DFT results

Task: estimate the r2SCAN result for O at the N position (next to 2 Hf and 4 Ti) in monoclinic ordered Hf0.25Ti0.75N in C2/m (12.5% O substitution).
Answer: density of states within about 0.4 eV of the Fermi level 0.369 states/eV per atom

Q: What does PBE give for the (11-20) surface of Si3CGe2 in P3m1 (7.3 Å film)?
A: The density of states within about 0.2 eV of the Fermi level is 0.227 states/eV per atom.

Measurements on bulk MgSiO3 (enstatite, Pbca) find a band gap of 8.8 eV (300 K, normal-incidence specular reflectance).
Task: estimate the PBE result for a (100)-oriented surface of monoclinic MgSiO3 (magnesium metasilicate) in C2/m (t_film = 20.7 Å).
Answer: calculated band gap 3.30 eV

Q: What does PBEsol+D3(BJ) give for an atomically thin sheet of orthorhombic LiBiCl2Br2 in Cmmm (3-layer)?
A: The electron affinity is 4.13 eV.

Q: What does PBE give for CuPt-type In0.5Al0.5P(11-20) (t_film = 4.0 Å)?
A: The surface energy is 0.55 J/m².

Task: estimate the r2SCAN+D3(BJ) result for neutral H in an interstitial position in monoclinic molybdenum ditelluride (calculated in a cell of 24 atoms).
Answer: largest shift of a host atom 0.116 Å

Task: estimate the PBE result for monoclinic Hf5CP3N in Cm.
Answer: density of states within about 0.4 eV of the Fermi level 0.342 states/eV per atom and energy of mixing from Hf5CN4 and Hf5CP4 in the I4/m structure 121.9 meV/atom

Task: estimate the PBE result for orthorhombic PtPdGeSi in Pmn21.
Answer: lattice constant a 3.607 Å, lattice constant b 5.740 Å, lattice constant c 6.152 Å, density 10.49 g/cm³, mean distance to the nearest neighbour 2.491 Å and shortest distance between two atoms 2.439 Å

Task: estimate the HSE06 result for tetragonal ordered Ga0.2Al0.8As(100) in I-4 (t_film = 9.0 Å).
Answer: calculated smallest direct gap 1.082 eV

Q: What does PBE+D3(BJ) give for a sheet of La2TeI2 in R-3m (1 layer)?
A: The cleavage energy is 0.26 J/m².

Task: estimate the PBEsol result for TiSn3S4Te3Se in Cm.
Answer: density of states within about 0.4 eV of the Fermi level 0.326 states/eV per atom and energy of mixing from TiSn3S4Te4 and TiSn3S4Se4 in the R3m structure -11.48 meV/atom

Q: What does LDA give for a neutral Cu monovacancy in stannite CZTS (calculated in a cell of 32 atoms)?
A: The calculated widest gap near the Fermi level is 0.316 eV and the calculated gap between filled and empty levels is 0.000 eV.

Q: What does GFN1-xTB (tight binding) give for B6N3As2P in P31m?
A: The volume is 9.5 Å³ per atom.

Task: estimate the PET-OMat-S+D3(BJ) (machine-learned potential) result for monoclinic Bi2InSbTe6 in Cm.
Answer: bulk modulus 35 GPa

Q: What does PBEsol give for rhombohedral SnCSi6(11-20) in R3m (t_film = 7.5 Å) (remark: doubtful: it includes the strain energy of another functional's geometry)?
A: The surface energy is 0.89 J/m².

When ZnO (phase not stated) is measured, the band gap is 3.2 eV (probably optical gap).
Q: What does HSE06 give for hexagonal ZnO (zinc oxide) in P63mc?
A: The calculated widest gap near the Fermi level is 2.431 eV and the calculated gap between filled and empty levels is 2.431 eV.

Task: estimate the r2SCAN result for a neutral Bi-on-Se antisite defect (3-fold site) in a sheet of AgP2BiSe6 (calculated in a cell of 30 atoms) (remark: doubtful).
Answer: work function 5.35 eV

Task: estimate the PBE+D3 result for Ag at the Mg position (site 2 of 2) in trigonal ordered Mg2Ge0.5Si0.5O4 in P3m1 (12.5% Ag substitution).
Answer: calculated widest gap near the Fermi level 2.231 eV and calculated gap between filled and empty levels 0.000 eV

Experiment gives VO2 (P42/mnm) a = 4.55, c = 2.86 Å (R).
Task: estimate the PBEsol result for rutile vanadium dioxide in P42/mnm.
Answer: lattice constant a 4.536 Å and lattice constant c 2.802 Å

Q: What does PBE give for orthorhombic AuCuSn8 in C222 (remark: without LO-TO splitting)?
A: The top optical phonon is 147 cm⁻¹.

Task: estimate the MS2 result for KNaH2 in P4/mmm (remark: doubtful: it includes the strain energy of another functional's geometry).
Answer: energy of mixing from NaH and KH in the Fm-3m structure 61.10 meV/atom

Task: estimate the LDA result for I at the Te position (site 1 of 8) in trigonal ordered TiW0.5Mo0.5Te4 in P3m1 (1 out of 24).
Answer: density of states within about 0.4 eV of the Fermi level 0.439 states/eV per atom

Task: estimate the r2SCAN result for an atomically thin sheet of PbSnSeS (remark: doubtful).
Answer: electron affinity 2.51 eV

Q: What does r2SCAN give for In substituting for Mg (site 2 of 2) in CdMg2ZnTe4 in Cm (12.5% In) (remark: doubtful)?
A: The net spin moment of the cell is 0.110 μB and the largest spin moment on one atom is 0.026 μB.